Calculated properties

- Ni6AlSe2 (nickel aluminum selenide) (I-4m2): DFT-PBE volumetric mass density 7.09 g/cm3, formation energy with respect to competing phases 140 meV/atom, cohesion energy 4.33 eV atom⁻¹, D(E_F) 0.83 per eV per atom
- MgNiGa intermetallic (Imma): DFT-r2SCAN average volume per atom 14.4 Å³/atom
- Ni2Mn3O8 (R3m): DFT-r2SCAN theoretical minimum vertical gap between the valence and conduction bands 1.32 eV
- LiMn3O4 (lithium manganese oxide) (Cmmm): r2SCAN+U formation energy -2.03 eV atom⁻¹